r²SCAN+rVV10 gives Rb₃AsSe₄ in Pnma, No. 62 a m_e* (DOS) of 0.78 m0, a N_C (300 K) of 1.7e+19 per cm³, a ΔE to next CB of 0.16 eV, a hole effective mass of 3.7 m0, a hole DOS mass m_dh of 3.3 m0 and a VB effective density of states at room temperature of 1.5e+20 per cm³.

r2SCAN gives YAgSnS₃ in Pnma, No. 62 a m_e* (DOS) of 1.2 m0, a N_C (300 K) of 3.4e+19 per cm³, a ΔE to next CB of 0.00 eV, a hole effective mass of 0.46 m0, a hole DOS mass m_dh of 0.57 m0 and a VB effective density of states at room temperature of 1.1e+19 per cm³.

r²SCAN+rVV10 gives GdICl₂ in C2/m, No. 12 a m_e* (DOS) of 48 m0, a N_C (300 K) of 8.4e+21 per cm³, an energy of the next same-spin conduction band above the lowest conduction band of 0.02 eV, a hole effective mass of 4.9 m0, a hole effective mass parallel to the layers of 8.0 m0 and a hole DOS mass m_dh of 8.6 m0.

r²SCAN+U gives Ba2CrZrO6 in I4/mmm a m_e* (DOS) of 1.6 m0, a N_C (300 K) of 5.2e+19 per cm³, an energy of the next same-spin conduction band above the lowest conduction band of 1.45 eV, a hole effective mass of 3.3 m0, a hole DOS mass m_dh of 5.1 m0 and a VB effective density of states at room temperature of 2.9e+20 per cm³.

r²SCAN+rVV10 predicts that CsLaMgI6 in P312 has a m_e* (DOS) of 13 m0, a N_C (300 K) of 1.2e+21 per cm³, a ΔE to next CB of 0.00 eV, a hole effective mass of 4.2 m0, a hole DOS mass m_dh of 10 m0 and a VB effective density of states at room temperature of 8.5e+20 per cm³.

r²SCAN+rVV10 gives K₂Sb₂TeS₃ in P1, No. 1 a m_e* (DOS) of 1.1 m0, a N_C (300 K) of 2.9e+19 per cm³, a ΔE to next CB of 0.22 eV, a hole effective mass of 0.80 m0, a hole DOS mass m_dh of 1.2 m0 and a VB effective density of states at room temperature of 3.1e+19 per cm³.

r2SCAN gives K₂FeP₂S₆ in P2₁/c, No. 14 a m_e* (DOS) of 12 m0, a N_C (300 K) of 1e+21 per cm³, an energy of the next same-spin conduction band above the lowest conduction band of 0.00 eV, a hole DOS mass m_dh of 21 m0, a VB effective density of states at room temperature of 2.5e+21 per cm³ and an energy separation to the next valence band of the same spin of 0.00 eV.

r2SCAN predicts that SrPdUO₆ in P3̄1c, No. 163 has a m_e* (DOS) of 18 m0, a N_C (300 K) of 1.9e+21 per cm³, a ΔE to next CB of 0.00 eV, a hole effective mass of 2.1 m0, a hole DOS mass m_dh of 3.3 m0 and a VB effective density of states at room temperature of 1.5e+20 per cm³.